compound	case	theory	remark	distance from the emptied site to the nearest Zr (after relaxation) [Å]	distance from the emptied site to the nearest O (after relaxation) [Å]	distance from the emptied site to the nearest Hf (after relaxation) [Å]	distance from the emptied site to the nearest Cr (after relaxation) [Å]	distance from the moved O to the nearest Cr (after relaxation) [Å]
shorted FeCAP made of (001)-oriented Pca21 Hf0.5Zr0.5O2 and Cr(110) electrodes	8 cation planes thick, ordered alloy, bcc Cr strained to fit the film, abrupt single-domain model, polarization counted from cubic fluorite, polarized from bottom to top, with one O moved from the film's outermost layer into the electrode at the top interface, one per 79 Å², neutral cell	r²SCAN+rVV10	not checked against measurements; the electrode is strained by up to 5.4%	2.08	2.58	2.01	1.99	1.87